formula & symmetry & system & functional & mean lattice thermal conductivity at 300 K [W/(m K)] & mean lattice thermal conductivity at 300 K with a single isotope of each element [W/(m K)] \\
\hline
Al3PAs2 & Imm2 & at 2 gigapascals & PET-OMat-S (machine-learned potential) & 45.57 & 45.57 \\